{"compound": "Cu6CdO8", "space_group": "Fm-3m", "method": "r2SCAN", "bulk modulus K [GPa]": 146}
{"compound": "Fe13Ir3", "space_group": "P4/mmm", "method": "r2SCAN", "bulk modulus K [GPa]": 206}
{"compound": "Tb4CBi2", "space_group": "I4/mmm", "method": "r2SCAN", "bulk modulus K [GPa]": 65}
{"compound": "Li3Cu6Al", "space_group": "P21/m", "method": "r2SCAN", "bulk modulus K [GPa]": 82}
{"compound": "Sr4Ir6O19", "space_group": "I23", "method": "r2SCAN", "bulk modulus K [GPa]": 112}
{"compound": "Zn2Fe(PO4)2", "space_group": "P-3", "method": "r2SCAN+U", "bulk modulus K [GPa]": 120}
{"compound": "AgGaGeSe4", "space_group": "I-4", "method": "r2SCAN+rVV10", "bulk modulus K [GPa]": 39}
{"compound": "VMo7(P2O7)8", "space_group": "P-1", "method": "r2SCAN+U", "bulk modulus K [GPa]": 61}